Crystal	Space group	System	Theory	Result
Al$_{2}$In$_{2}$BAs$_{5}$	Cm	(001)-plane biaxial strain: -2%	DFT (PBEsol)	volume 22.1 A^3/atom
ordered Rb$_{0.5}$K$_{0.5}$Cl	P4/mmm	under uniaxial strain of -0.8% in the [001] direction	PBE+SOC	E$_{strain}$ 0.258 meV/atom; uniaxial normal stress (compression negative) -0.356 GPa
PtSnS$_{4}$	P2/m	with the lattice vectors of TiPtS$_{4}$	r²SCAN+D3(BJ)	avg. NN distance r$_{NN}$ 2.387 Å; Sn-site bond length averaged over the 6 nearest neighbours 2.497 Å
Ag2TaNbO6	R3	-	r²SCAN+rVV10	calculated band gap 2.29 eV
MgZn7S6Se2	P3m1	+3% biaxial strain in the (0001) plane, other dimensions held	DFT (PBEsol)	calculated E$_{g}$^dir 1.410 eV
ordered TiW$_{0.5}$Mo$_{0.5}$Te$_{4}$	P$\bar{6}$m2	-	r²SCAN+rVV10	density of states N(E) averaged over approximately E$_{F}$ ± 0.4 eV 0.329 states/eV per atom
ordered Sc$_{0.5}$In$_{0.25}$Al$_{0.25}$N	C2/m	under uniaxial strain of +0.8% in the [100] direction	PET-OMat-S (machine-learned potential)	lowest zone-center optical phonon frequency (negative if imaginary) 137.7 cm^-1
Ti$_{2}$Cr$_{2}$AgCuS$_{8}$	Imm2	-	DFT (r2SCAN)	largest single-site spin moment (m$_{max}$) 2.999 μB